We ran DFT-LDA on Ga_{Ge} (site 4 of 4) in GeSi2 (space group Cm) (site fraction 1/12) (remark: doubtful: it includes the strain energy of another functional's geometry) and found that its substitution energy is 0.46 eV.
When a nanosheet of H2ZnO2 (space group P-3m1) (thickness 1 layer) is calculated with r²SCAN+D3(BJ)-ATM, the calculated smallest direct gap is 2.943 eV.
When a nanosheet of PbSiCS (space group R3m) (thickness 1 layer) is calculated with PBEsol+D3, the hole mass (harmonic mean over directions) is 0.426 m_e.
When V_{N}^{0} in Mg2AlN2I (space group I-4m2) (cell size N_atoms = 30) is calculated with GGA-PBEsol (remark: doubtful: the moment doesn't fit the electron count, so bands are partly filled on this k-mesh), the net spin moment of the cell is 0.850 μB and the largest spin moment on one atom is 0.065 μB.
We ran r2SCAN meta-GGA on V_{K}^{0} (site 2 of 2) in K3TaNb2O9 (space group Amm2) (30-atom supercell, referenced to the pure elements) (remark: doubtful: it includes the strain energy of another functional's geometry) and found that its defect formation energy is 5.01 eV.
We ran MACE-MPA-0+D3(BJ) (machine-learned potential) on CdIn2Se3S (space group P1) and found that its energy of formation is -0.59 eV per atom.
When In5AlGa2P3Sb5 (space group Pm) is calculated with GGA-PBEsol, the energy of mixing from In5Ga3P3Sb5 and In5Al3P3Sb5 in the Pm structure is -1.700 meV/atom.
When the (110) Ta2N surface (space group I41/amd) (slab thickness = 7.7 Å) is calculated with GGA-PBEsol, the work function is 3.74 eV.
We ran EAM (force field) on the (110) TiWMoNi surface (space group F-43m) (slab thickness = 6.6 Å) and found that its surface energy is 1.92 J/m².
We ran PBE+D3(BJ) on the (100) Ga2AlAs3 surface (space group Imm2) (slab thickness = 8.1 Å) (remark: doubtful: it includes the strain energy of another functional's geometry) and found that its surface energy is 0.88 J/m².
We ran PET-OMAD-S (machine-learned potential) on the (11-20) Ge3SSeTe surface (space group P3m1) (slab thickness = 7.9 Å) and found that its surface energy is 0.26 J/m².
We ran PBE+D3 on the (11-20) ordered ZnS0.6Se0.4 surface (space group R3m) (slab thickness = 7.7 Å) and found that its electron affinity is 3.27 eV.
We ran DFT-LDA on TaRu2Al (space group P4/mmm) and found that its density of states within about 0.4 eV of the Fermi level is 0.269 states/eV per atom.
We ran GGA-PBEsol on the (010) ordered Hf0.5Ti0.5 surface (space group Cm) (slab thickness = 7.6 Å) and found that its surface energy is 2.00 J/m².
We ran GGA-PBEsol on InAl2P2As (space group P3m1) and found that its elastic constant C13 is 41.19 GPa, its elastic constant C33 is 144.8 GPa and its elastic constant C44 is 32.50 GPa.
When the (010) MnP-type ZrTe surface (slab thickness = 3.7 Å) is calculated with DFT-LDA, the surface energy is 0.97 J/m².
We ran GGA-PBEsol on GeSiS3O (space group P1) and found that its volume is 21.0 Å³ per atom.
We ran r2SCAN meta-GGA on the (11-20) TiCrC2 surface (space group R-3m) (slab thickness = 8.8 Å) and found that its density of states within about 0.2 eV of the Fermi level is 0.430 states/eV per atom.
When Al_{Mg} (3-fold site) in Mg2AsI (space group P3m1) (ε_biaxial = -0.75%, strain plane (0001) in the ordered-cell basis, doping level 1/18) is calculated with GGA-PBE (remark: doubtful: it includes the strain energy of another functional's geometry), the substitution energy is 1.06 eV.
We ran PET-OMat-S (machine-learned potential) on ordered Ge0.5Si2.5PN3 (space group Pm) and found that its bulk modulus is 146 GPa.
We ran GGA-PBEsol on the (001) Y2O3 surface (space group P-421c) (slab thickness = 5.9 Å) and found that its surface energy is 1.26 J/m². In experiments on Y2O3 (cubic, Ia-3), the mean surface energy is 1.66 J/m² (surface enthalpy).
We ran GGA-PBE on the (110) GeBiTe2 surface (space group P2/m) (slab thickness = 12.3 Å) (remark: doubtful: it includes the strain energy of another functional's geometry) and found that its surface energy is -0.01 J/m².
We ran EAM (force field) on the (010) surface of TiMo (space group Cmmm) (4.7 Å film) and found that its surface energy is 1.76 J/m².
We ran GGA-PBE on Zn substituting for Ni (site 2 of 2) in MgNi4S8 (space group R-3m) (1 in 8) and found that its lattice constant a is 6.810 Å, its lattice constant c is 18.09 Å, its mean distance from the doped site to its 6 nearest neighbours is 2.436 Å and its change in volume per atom is 2.496 %.